Computed values

| crystal | case | theory | remark | initial-state O 1s core-level binding energy shift relative to the O average in the defect-free film [eV] | O 1s binding energy shift without final-state effects, relative to the same atom in the absence of the defect [eV] |
|---|---|---|---|---|---|
| a-In–Ga–Zn–O with cation ratio In:Ga:Zn = 2:2:1 | O atom (bonded to 2 In and 1 Ga; 3.53 Å from the defect) at interstitial H (charge -1; as a hydroxyl; nearest metals Zn at 2.5 Å, Ga at 2.5 Å, In at 2.7 Å, Ga at 2.8 Å and Ga at 2.8 Å) | r²SCAN | not checked against measurements; a learned potential made the glass; metals trap two of the electrons, and in HSE06 such forms are almost never as stable as charge +1; without the cell's charged background, about 0.2 eV higher per unit of positive charge; with the core hole its sign may differ | -0.45 | -0.03 |